Computed values

## 4H-silicon carbide, Ti<sub>Si</sub>–Be<sub>Si</sub> pair, 4H polytype, charge -2, on the Si site with 4 C at 1.89 to 1.90 Å and the Si site with 4 C at 1.88 to 1.89 Å
r2SCAN results
remark: such values missed their lab check
initial-state C 1s core-level shift ΔE<sub>B</sub> with respect to the perfect crystal for the atom at 1.2 Å from the defect centre: -1.87 eV
initial-state C 1s core-level shift ΔE<sub>B</sub> with respect to the perfect crystal for the atom at 2.0 Å from the defect centre: -1.40 eV
initial-state C 1s core-level binding-energy shift relative to the perfect crystal, averaged over 2 atoms 2.6 Å from the defect center: -1.19 eV
initial-state Si 2p core-level binding-energy shift relative to the perfect crystal, averaged over 2 atoms 2.7 Å from the defect center: -0.93 eV
initial-state C 1s core-level binding-energy shift relative to the perfect crystal, averaged over 2 atoms 3.0 Å from the defect center: -1.67 eV
initial-state C 1s core-level shift ΔE<sub>B</sub> with respect to the perfect crystal for the atom at 3.4 Å from the defect centre: -0.97 eV